Calculated properties

Q: What does PBEsol ΔSCF on r2SCAN+rVV10 geometries give for a surface Ru atom (bonded to O and 9 Ru, and to Hf of the adsorbate; 1.3 Å below the adsorbate-free surface's top heavy atom) beside intact adsorbed Hf(OMe)4 on Ru(0001) slab with an ordered (2×2) overlayer of O adatoms in threefold hcp positions (¼ monolayer) (adsorbed at a surface density of 0.99 × 10¹⁴ per cm²) (remark: its lab check passed, but had no case like this)?
A: The Ru 3d5/2 core-level binding energy relative to EF (calibrated against one experimental peak) is 279.81 eV and the ΔEB(Ru 3d5/2) relative to the substrate line is -0.18 eV.